Calculated properties

ferroelectric orthorhombic hafnium oxide, defect pair of an O monovacancy and substitutional Y on the Hf site ($\mathrm{V_{O}}$–$\mathrm{Y_{Hf}}$), charge +2, spin 1/2, on the O site with 3 Hf at a mean 2.10 Å, about C1 symmetry, nucleus: O with 3 Hf at 2.11 to 2.17 Å and 1 Y at 2.82 Å, 2.63 Å from the atom with the most spin by r2SCAN on HSE06 geometries (remark: the electron may be partly the host's own) => quadrupole coupling eQVzz/h of ¹⁷O -1.67 MHz, net spin on the atom (in its Voronoi cell) 0.040 electrons
monoclinic zirconia (space group No. 14), defect pair of substitutional Hf on the Zr site and substitutional C on the O site ($\mathrm{Hf_{Zr}}$–$\mathrm{C_{O}}$), charge +3, spin 1/2, on the O site with 3 Zr at a mean 2.09 Å, about C1 symmetry, nucleus: O with 4 Zr at 2.10 to 2.32 Å, 4.22 Å from the atom with the most spin by r2SCAN on HSE06 geometries => quadrupole coupling eQVzz/h of ¹⁷O 0.72 MHz, net spin on the atom (in its Voronoi cell) 0.016 electrons